With HSE06 hybrid DFT, we obtain for the O-site N dopant in a-InGaZnO₄ (O site with Ga–O = 1.82 Å, Zn–O = 2.01 Å and In–O = 2.11 Å before defect formation) (remark: a learned potential made the glass; not checked against measurements, and a related check on crystals missed; one site in one model) an O vacancy filling energy relative to ½N₂ (q = 0 empty, q = -1 filled, EF at the CBM, negative if exothermic) of -0.03 eV and an O vacancy filling energy relative to ½N₂ (q = +2 empty, q = -1 filled, EF at the CBM, negative if exothermic) of -0.49 eV.